Simulation summary

We ran DFT-r2SCAN on Mn2Fe3Ga3(010) in Pmmm (outermost layer Fe2Ga2, subsurface Mn2FeGa) and found that its workfunction is 4.48 eV.
We ran DFT-r2SCAN on cobalt dissolved at low concentration in SRO (SrRuO3) in R-3c (remark: it replaces Ru; with a chemical potential of -1.2 eV for the replaced atom) and found that its dissolution energy from the elemental solute is -1.98 eV.
We ran DFT-r2SCAN on the (100) surface of sillimanite (Al2SiO5) (outermost layer 2 O, subsurface AlSi) and found that its occupied surface-state level above the bulk VBM is 0.98 eV and its isotropic part of the surface stress tensor (positive for tension) is 1.5 N/m.
We ran r²SCAN+rVV10 on Y6C2O in C2/m and found that its shortest Y–C bond length is 2.39 angstrom and its shortest Y–O bond length is 2.45 angstrom.
We ran DFT-HSE06 on W_C in 4H-silicon carbide in P63mc (2b site (1/3, 2/3, 0.44)) (remark: further charges may be stable) and found that its charge-state transition level (0/-1) referenced to the VBM is 2.99 eV and its charge-state transition level (0/-1) under the CBM is 0.15 eV.
We ran DFT-r2SCAN on CsC2O2(111) in C2/m (outermost layer O, subsurface C, from the bulk band edges) and found that its ionization potential is 4.51 eV.
When Fe3Al2Si3(10-1) in P-1 (outermost layer FeAl, subsurface Si, from the bulk band edges) is calculated with DFT-r2SCAN, the CBM depth below vacuum is 3.86 eV.
We ran r²SCAN+rVV10 with HSE06 band edges on Nb_V in alpha-vanadium pentoxide and found that its number of unpaired spins in charge state +3 is 1, its number of unpaired spins in charge state +2 is 0.00 and its number of unpaired spins in charge state 0 is 0.00.
We ran DFT-r2SCAN on the (100) surface of Ta8CN7 in Fm-3m (ending in Ta4N4 over Ta4CN3 and, on the other side, ending in Ta4CN3 over Ta4N4) and found that its isotropic part of the mean tensile surface stress is 8.0 N/m.
When V_Cu× in Ca2Cu2Ag in C2/c (Cu-rich regime) is calculated with DFT-r2SCAN, the ΔE_f is 0.40 eV.
We ran DFT-r2SCAN on ZrOs in Pm-3m and found that its shortest Zr–Os bond length is 2.83 angstrom.
We ran r²SCAN with HSE06 band edges on Sn_Cu in Cu6SnWSe8 in F-43m (under the most favorable growth conditions for the defect) (remark: further charges may be stable) and found that its formation energy in the +2 charge state with the Fermi level at the valence band maximum is 0.88 eV, its formation energy in the +1 charge state with the Fermi level at the valence band maximum is 0.65 eV and its formation energy in the 0 charge state with the Fermi level at the valence band maximum is 1.69 eV.
When Ba3NbP3O(010) in Pnma (outermost layer Ba, subsurface P, from the bulk band edges) is calculated with r²SCAN+rVV10, the CBM depth below vacuum is 1.95 eV.
We ran DFT-r2SCAN on the (11-20) surface of HfRh4Al3 in R-3m (ending in HfRh4Al3 over HfRh4Al3) and found that its isotropic part of the surface stress tensor (positive for tension) is 4.5 N/m.
When Zr_Y in Y2MoO3(SeO3)3 in P-1 (Wyckoff 2i, at 0.2 0.18 0.17 in direct coordinates) is calculated with r²SCAN with HSE06 band edges (remark: further charges may be stable), the spectral width of the emission at room temperature (h⁺ capture, initial q = 0) is 0.64 eV.
We ran DFT-HSE06 on MgGaVO4(101) in Imma (outermost layer a half layer of O, subsurface Ga, from the bulk band edges) and found that its ionization potential is 6.86 eV.